Computed values

Sr4NaO4F in I4/m by DFT (PBEsol) -> volume 16 Å³/atom